Calculated properties

According to optB86b-vdW, Mn<sub>2</sub>Co [Fmmm] has a volume per atom of 10.7 Å^3/atom.
At the PBE level, Ti<sub>3</sub>Ru<sub>2</sub>Al<sub>3</sub> [Pmm2] shows a volume per atom of 15.1 Å^3/atom.